Computed values

tetragonal PbC4O4 [P4/mmm, no. 123]; DD-r2SCANH with spin-orbit coupling; smallest vertical gap relative to the band gap Eg, both from DD-r2SCANH: 0.04 eV
BaSrAs2 [P63/mmc]; DD-r2SCANH with spin-orbit coupling; smallest vertical gap relative to the band gap Eg, both from DD-r2SCANH: 0.00 eV
tetragonal Zn2PCl [I-42d, no. 122]; DD-r2SCANH with spin-orbit coupling; smallest vertical gap relative to the band gap Eg, both from DD-r2SCANH: 0.12 eV
CsNbMoO6 [Ima2]; DD-r2SCANH with spin-orbit coupling; smallest vertical gap relative to the band gap Eg, both from DD-r2SCANH: 0.15 eV
TlAu(SeO4)2 [C2/m]; DD-r2SCANH with spin-orbit coupling; smallest vertical gap relative to the band gap Eg, both from DD-r2SCANH: 0.11 eV
CsCuO2 [Immm]; DD-r2SCANH with spin-orbit coupling; smallest vertical gap relative to the band gap Eg, both from DD-r2SCANH: 0.30 eV
rutile ZnF2; DD-r2SCANH with spin-orbit coupling; smallest vertical gap relative to the band gap Eg, both from DD-r2SCANH: 0.05 eV
monoclinic Tl2Si2O7 [C2/m, no. 12]; DD-r2SCANH with spin-orbit coupling; smallest vertical gap relative to the band gap Eg, both from DD-r2SCANH: 0.65 eV